First-principles data

1. orthorhombic Ir3 Mn2 Rh1 Ta2 [Fmmm, #69]: GGA-PBEsol mean bond length at the Rh site for 12-fold coordination 2.710 Å